Simulation summary

DFT (r2SCAN) gives a gallium atom occupying a lead lattice site (Ga_Pb) in scrutinyite (lead(IV) oxide) (1 in 8) a total spin moment m_s of the cell of 1.074 μB and a largest single-site spin moment (m_max) of 0.484 μB.

SevenNet-l3i5 (machine-learned potential) gives a sulfur atom occupying a fluorine lattice site (S_F) (6-fold site) in K2NiF4-type dipotassium tetrafluorozincate (1 in 20) a substitution energy E_sub of 5.34 eV.

DFT (r2SCAN) predicts that the (010) Cs₂SrZn₂Se₄ surface (C2/m, #12) (6.3 Å film) has an electron affinity of 2.43 eV.

HSE06+D3 gives Sb₆STe₈ (Cm, #8) an atomic volume of 31.5 A^3/atom.

DFT (r2SCAN) predicts that an indium atom occupying a magnesium lattice site (In_Mg) (site 2 of 4) in Mg₄Cd₄Se₅Te₃ (Pm, #6) (1 in 8) has an a of 7.600 Å, a lattice constant b of 4.441 Å, a cell length c of 14.42 Å, a mean dopant–neighbour distance over the 4 closest atoms of 2.814 Å and a volumetric strain based on volume per atom of 1.403 %.

hybrid DFT (HSE06) gives the (001) KTlCl₄ surface (I4₁/a, #88) (11.3 Å film) a mean distance to the closest neighbouring atom of 2.570 Å, a vertical distance between the film's topmost and bottommost nuclei of 10.58 Å and a shortest interatomic contact of 2.428 Å.

DFT (r2SCAN) predicts that Ni2GaGeO6 (R3) has an a of 4.936 Å and a cell length c of 13.33 Å.

DFT (r2SCAN) predicts that a neutral nickel monovacancy (V_Ni) (site 2 of 2) in Ni₄Ag₃In₃ (P3̄m1, #164) (30-atom cell) has a N(E) within ~0.4 eV of E_F of 0.548 states/eV per atom.

rev-vdW-DF2 predicts that the (010) La₂STe₂ surface (Cmc2₁, #36) (8.8 Å film) has an electron affinity of 2.99 eV.

hybrid DFT (HSE06) gives the (101) BaAlSiF surface (P4/nmm, #129) (11.5 Å film) a calculated direct gap E_g,dir of 0.254 eV.

hybrid DFT (HSE06) predicts that Ti₄Fe₂Ir₄Pd₂ZnGa₃ (Fmm2, #42) has a calculated bandgap of 0.00 eV.

MACE-MPA-0 (machine-learned potential) predicts that Mn₂Fe₄PdPtCo₄ (C2/m, #12) has a ΔH_f of -0.05 eV/atom.

GW (G0W0@PBE) predicts that RbBrF₂ (R3̄m, #166) has a calculated bandgap of 6.95 eV.

HSE06+D3(BJ) gives InAlTe₃ (R3m, #160) (remark: doubtful: it includes the strain energy of another functional's geometry) a ΔH_f of -0.36 eV/atom.

DFT (PBEsol) predicts that a tellurium atom occupying a sulfur lattice site (Te_S) (site 3 of 5) in MgZn₇S₅Se₃ (Cm, #8) (1 in 10) has a substitution energy E_sub of 1.13 eV.

DFT (r2SCAN) predicts that the (010) surface of MgAgInSe3 (Cm) (8.5 Å film) has a surface energy σ of 0.38 J/m^2.